First-principles data

At the GGA-PBEsol level, Cs2SnClBr5 (space group I4mm) shows a shear modulus (Hill average) of 6.22 GPa, a Young's modulus (Hill average) of 15.72 GPa, an elastic constant C11 of 20.61 GPa, an elastic constant C12 of 4.72 GPa and an elastic constant C13 of 8.02 GPa.

At the r²SCAN level, Cd2As3I (space group C2/c) (+2% biaxial strain in the (010) plane) shows a hole mass (harmonic mean over directions) of 0.607 m_e, an energy relative to the unstrained cell of 4.117 meV/atom and a mean in-plane stress, positive in tension of 1.310 GPa.

At the PBEsol+U level, U3O8 (space group Cmmm) (+2.25% biaxial strain in the (010) plane, other dimensions held) shows a largest spin moment on one atom of 1.052 μB.

According to HSE, hexagonal Sc2InTe (space group P6_3/mmc) has a volume of 25.3 Å³/atom.

According to GGA-PBEsol, trigonal Fe7RhNi2 (space group P3m1) (remark: doubtful) has a volume of 10.6 Å³/atom.

At the r²SCAN level, tetragonal Mn6ZnSnN2 (space group P4/mmm) (under uniaxial strain of +3% in the [100] direction, other dimensions fixed) shows a net magnetic moment of 2.10 μB/atom.

At the HSE level, trigonal Y3As2Bi (space group P-3m1) (ordering with P-3m1 symmetry, 17% of pairs unlike) (remark: doubtful: it includes the strain energy of another functional's geometry) shows an energy relative to the P-3m1 order with 33% unlike pairs of -3.329 meV/atom.

According to rev-vdW-DF2, orthorhombic W2MoGe2Si4 (space group Fmm2) (+3% shear deformation between [001] and [100]) has a density of states within about 0.2 eV of the Fermi level of 0.156 states/eV per atom, an energy relative to the unstrained cell of 5.306 meV/atom and a shear stress of 3.922 GPa.

According to GGA-PBEsol, NaAcPb2S4 (space group Cmme) has a volume of 26.0 Å³/atom.

According to r²SCAN, Li4MnVP3O12 (space group P1) has a shear modulus (Hill average) of 43.48 GPa, a Young's modulus (Hill average) of 112.2 GPa, a largest spin moment on one atom of 4.367 μB, a Poisson's ratio (Hill average) of 0.290, a longitudinal speed of sound in a polycrystal of 7.035 km/s and a transverse speed of sound in a polycrystal of 3.827 km/s.

At the HSE level, trigonal NbW3Se5Te3 (space group P3m1) (ε_[0001] = -3%, uniaxial) shows a computed band gap of 0.00 eV.

At the PBEsol+D3(BJ) level, trigonal In4Bi (space group P-3m1) shows a formation energy of 0.02 eV/atom.